We ran r2SCAN+rVV10 on a free-standing (100) slab of tetragonal (P42/nmc) HfO2 with 8 cation layers (indexed on a 3.6 × 3.6 × 5.2 Å cell, with 3 H2O taken up on each face per 37 Å² cell) (remark: the same calculation in HSE06 missed its lab check; it may have no barrier to the lower form; some molecules are loosely bound and turn easily; sensitive to the arrangement of H; only metastable; the k-mesh can miss a band edge) and found that its ionization energy from the bulk VBM averaged over both surfaces is 6.55 eV.

We ran DFT (LDA) on layered hexagonal GaN co-doped with 8.33 cat% Mg and 8.33 cat% Zr, held flat (stress-free, one quasi-random Ga40Mg4Zr4N48 cell) (remark: not checked against measurements) and found that its E − E_wz is 330.2 meV per formula unit.